Calculated properties

We ran PBEsol + transition-state theory with r²SCAN vibrations on an adatom of tantalum on the (211)-oriented surface of CuAl$_{2}$-type Ta$_{2}$Si terminated by silicon atoms (top atoms shifted to the lowest form found in the cut's own cell) (remark: the same calculation in r2SCAN missed its lab check on pure metals' adatoms; a lower path may exist; this form of the face wouldn't be stable in equilibrium) and found that its log10 of the defect's own diffusion coefficient in cm²/s at 300 °C (across [-111]) is -19.7, its log10 of the surface mass-transport diffusivity δD in cm³/s at 100 °C (across [-111], stoichiometric crystal) is -48.3, its log10 of the surface mass-transport diffusivity δD in cm³/s at 300 °C (across [-111], stoichiometric crystal) is -34.1 and its log10 of the surface mass-transport diffusivity δD in cm³/s at 400 °C (across [-111], stoichiometric crystal) is -30.2. When a zirconium-site vacancy in Zr$_{3}$Al [#221] is calculated with RPBE + transition-state theory with r²SCAN vibrations (remark: the same calculation in r2SCAN missed its lab check on diffusion in compounds), the log10 of the defect's own diffusion coefficient in cm²/s at 300 °C is -10.2. We ran RPBE + transition-state theory with r²SCAN vibrations on the Sc adatom on the Al/Sc-terminated (211) surface of Cu3Au-type Al$_{3}$Sc (ideal cut, lowest-energy termination) (remark: the same calculation in r2SCAN missed its lab check on pure metals' adatoms; a lower path may exist; uses lower magnetic states in which it wasn't relaxed) and found that its log10 of the defect's own diffusion coefficient in cm²/s at 300 °C (across [01-1]) is -13.2, its log10 of the surface mass-transport diffusivity δD in cm³/s at 100 °C (across [01-1], stoichiometric crystal) is -44.8, its log10 of the surface mass-transport diffusivity δD in cm³/s at 300 °C (across [01-1], stoichiometric crystal) is -32.1 and its log10 of the surface mass-transport diffusivity δD in cm³/s at 400 °C (across [01-1], stoichiometric crystal) is -28.6. We ran PBEsol + transition-state theory with r²SCAN vibrations on Si vacancy in Zr2Si [I4/mcm] (remark: the same calculation in r2SCAN missed its lab check on diffusion in compounds) and found that its log10 of the defect's own diffusion coefficient in cm²/s at 300 °C (along c) is -15.7. When interstitial silicon in RhSi [#198] is calculated with PBEsol + transition-state theory with r²SCAN vibrations (remark: the same calculation in r2SCAN missed its lab check on diffusion in compounds; its lowest form is Si on Rh's site plus Rh interstitial), the log10 of the defect's own diffusion coefficient in cm²/s at 300 °C is -6.2. When the Si vacancy on Ni/Si-terminated δ-Ni2Si(101) (ideal cut, lowest-energy termination) is calculated with PBEsol + transition-state theory with r²SCAN vibrations (remark: the same calculation in r2SCAN missed its lab check on pure metals' adatoms), the log10 of the defect's own diffusion coefficient in cm²/s at 300 °C (along [010]) is -15.6, the log10 of the surface mass-transport diffusivity δD in cm³/s at 100 °C (along [010], stoichiometric crystal) is -42.1, the log10 of the surface mass-transport diffusivity δD in cm³/s at 300 °C (along [010], stoichiometric crystal) is -30.9 and the log10 of the surface mass-transport diffusivity δD in cm³/s at 400 °C (along [010], stoichiometric crystal) is -27.7. We ran RPBE + transition-state theory with r²SCAN vibrations on Zr–vacancy pair on the Al sublattice in ZrAl [#63] (remark: the same calculation in r2SCAN missed its lab check on diffusion in compounds) and found that its log10 of the defect's own diffusion coefficient in cm²/s at 300 °C (along c) is -10.9. We ran PBEsol + transition-state theory with r²SCAN vibrations on the Ru vacancy on Ru/Si-terminated Pnma Ru2Si(010) (ideal cut) (remark: the same calculation in r2SCAN missed its lab check on pure metals' adatoms; a lower path may exist; this ideal face wouldn't be stable in equilibrium) and found that its log10 of the defect's own diffusion coefficient in cm²/s at 300 °C (across [100]) is -20.6, its log10 of the surface mass-transport diffusivity δD in cm³/s at 100 °C (across [100], stoichiometric crystal) is -50.7, its log10 of the surface mass-transport diffusivity δD in cm³/s at 300 °C (across [100], stoichiometric crystal) is -36.0 and its log10 of the surface mass-transport diffusivity δD in cm³/s at 400 °C (across [100], stoichiometric crystal) is -32.0.